DFT results

- fluorine-on-oxygen substitutional defect in amorphous indium-gallium-zinc oxide (In:Ga:Zn molar ratio of 3:2:1), O site, defect-free cell: d(O–Ga) = 1.87 Å, d(O–Zn) = 2.04, 2.09 Å, d(O–In) = 2.10 Å: HISS (remark: a learned potential made the glass; not checked against measurements; one site in one model) trap depth E_c − E_t (+/-) -0.66 eV
- Cu2O(100) with 5.6 bridging OH per nm² (a model of copper's native oxide), carrying the product of O-H* + Ru(PhEt)(Et-chd) → O-Ru(PhEt)(Et-chd·H)*, reaction Ru(PhEt)(Et-chd·H)* + H2 → RuH(PhEt)* + Et-chd·H2, 1.43 nm² cell, gas at 10 Pa: transition-state theory on optB88-vdW//r2SCAN+rVV10 (remark: not checked against measurements; a lower path may exist; a spin crossing wasn't calculated; an unconfirmed saddle; its electronic state is in doubt; the path was followed in a higher electronic state; the saddle may be that of another motion; with estimated vibrations) log10 of the rate constant from the adsorbed state in s⁻¹ at 250 °C 2.3
- gas-phase ligand-exchange reaction Hf(CH3O)4 + BH3 → HfH(CH3O)3 + BH2OCH3: PBE0-D3(BJ)//ωB97X-D3(BJ) (remark: not checked against measurements) reaction enthalpy ΔH_r (298 K) 0.6 kJ/mol
- Si3N4 (P63/m), β-Si3N4-type structure, in compression along [2-1-10], other stresses relaxed: r2SCAN meta-GGA (remark: the structure may change to another form before the highest stress) strain perpendicular to both the compression axis and [0001] at 14.5% axial shortening 5.6 %, strain perpendicular to both the compression axis and [0001] at 14.8% axial shortening 5.5 %, strain perpendicular to both the compression axis and [0001] at 15% axial shortening 5.7 %, strain perpendicular to both the compression axis and [0001] at 15.2% axial shortening 5.7 %, strain perpendicular to both the compression axis and [0001] at 15.5% axial shortening 5.8 %, strain perpendicular to both the compression axis and [0001] at 15.8% axial shortening 5.8 %
- the aqueous conversion of [Zn(CH3O3S)(H2O)5]⁺ (octahedral, singlet, ligand bound by 1 sulfuryl O) to [Zn(CH3O3S)(H2O)4]⁺ (trigonal bipyramidal, singlet, ligand bound by 1 sulfuryl O), balanced by liquid water; ligand, in any protonation state: methanesulfonate: r2SCAN-D4/SMD//B3LYP-D4 with no outer waters (remark: not checked against measurements) standard Gibbs free energy change at 25 °C 12.4 kJ/mol
- amorphous In-Ga-O with In:Ga = 1:1, In atom (with a share of the trapped electrons; neighbours O at 2.12, 2.31, 2.34, 2.37 and 2.48 Å; nearest metal In at 2.98 Å; 1.89 Å from the defect) at an O vacancy (charge 0; the missing O was bonded to 3 In; nearest metals In at 1.7 Å, In at 1.9 Å, In at 2.6 Å, Ga at 3.4 Å and Ga at 3.5 Å): HSE06 on r2SCAN geometries (remark: such values missed their lab check, which had only other elements; a learned potential made the glass) ¹¹⁵In quadrupolar coupling constant C_Q -284 MHz, EFG tensor asymmetry 0.23
- amorphous mixed oxide of indium, gallium and zinc in the atomic proportions 4:1:1, O atom (neighbours Zn at 2.05 Å (which has 4 O), Ga at 2.05 Å (5 O), In at 2.17 Å (5 O), In at 2.23 Å (5 O)), sample 4, generated by quenching, no defect introduced, smeared by 1 eV, energy axis anchored to the peak position measured for ZnO: LAK with a full core hole on r2SCAN geometries (remark: such values missed their lab check; a learned potential made the glass) E_onset (O K-edge, σ = 0.25 Mb) 531.46 eV, absorption-weighted mean photon energy ⟨E⟩ at the O K edge from 528 to 548 eV 538.25 eV, energy of the 1st of 3 peaks in the oxygen K-edge X-ray absorption spectrum 534.1 eV, energy of the 2nd of 3 peaks in the O K-edge XANES 538.0 eV, hν at O K-edge XAS peak 3 of 3 542.3 eV
- AlClI on the γ-TiAl(110) surface terminated by Al: rev-vdW-DF2 net Bader charge of the adsorbate -0.78 e, change in work function due to adsorption of one adsorbate per 1.37 nm² 0.28 eV, maximum harmonic vibrational wavenumber of the adsorbate 374 cm^-1